monoclinic zinc metagermanate (space group #15), under uniaxial strain of +1.2% in the [001] direction | PBE | longest distance from O to its first shell of neighbours: 2.123 Å | mean transverse strain: -0.082 %
orthorhombic WTiO4 (space group #65), +2% (010) biaxial strain | PBEsol | longest distance from O to its first shell of neighbours: 2.021 Å | strain normal to the (010) plane: -0.854 %
Sr2HfSnO6 (space group C2/m), at 12 GPa | PBEsol | longest distance from O to its first shell of neighbours: 2.024 Å | change in volume: -6.213 %
orthorhombic BaPbZr2O6 (space group #25), -1.5% (001) biaxial strain | LDA | longest distance from O to its first shell of neighbours: 2.232 Å | strain normal to the (001) plane: 1.367 %
orthorhombic ditantalum pentoxide (space group #65), +1% (100) biaxial strain | r2SCAN | longest distance from O to its first shell of neighbours: 2.230 Å | strain normal to the (100) plane: -0.688 %
monoclinic Sc2GeSiO7 (space group #8), at 4 GPa | PBE | longest distance from O to its first shell of neighbours: 1.761 Å | change in volume: -2.743 %
MgZn5O6 (space group Cm), +2.4% uniaxial strain along [001] | PBE | longest distance from O to its first shell of neighbours: 2.023 Å | mean transverse strain: -0.858 %
monoclinic caustic soda (space group #11), under uniaxial strain of -0.8% in the [001] direction | PBE | longest distance from O to its first shell of neighbours: 0.973 Å
low-temperature 4H-strontium manganese trioxide, +1.5% (001) biaxial strain | PBEsol (remark: not the ground state) | longest distance from O to its first shell of neighbours: 1.959 Å | strain normal to the (001) plane: -0.765 %
LaVO3 (space group Pnma), -1% biaxial strain in the (001) plane | PBE | longest distance from O to its first shell of neighbours: 2.012 Å | strain normal to the (001) plane: 0.944 %
monoclinic In2AlGaO6 (space group #8), -1.5% (100) biaxial strain | PBEsol | longest distance from O to its first shell of neighbours: 1.867 Å | strain normal to the (100) plane: 1.737 %
monoclinic ordered Zr0.25Ti0.75O2 (space group #8), under uniaxial strain of +1% in the [100] direction | PBEsol | longest distance from O to its first shell of neighbours: 2.174 Å | mean transverse strain: -0.340 %
TiSi2O6 (space group C222) | PBEsol | longest distance from O to its first shell of neighbours: 1.803 Å
monoclinic Cu3In2AlO6 (space group #12), under uniaxial strain of +2% in the [100] direction | PBEsol | longest distance from O to its first shell of neighbours: 2.184 Å | mean transverse strain: -0.754 %
monoclinic GaAlO3 (space group #8), +1% (100) biaxial strain | PBE | longest distance from O to its first shell of neighbours: 2.132 Å | strain normal to the (100) plane: -1.114 %
orthorhombic SrCaTi2O6 (space group #65), +1% (001) biaxial strain | r2SCAN | longest distance from O to its first shell of neighbours: 1.978 Å | strain normal to the (001) plane: -0.675 %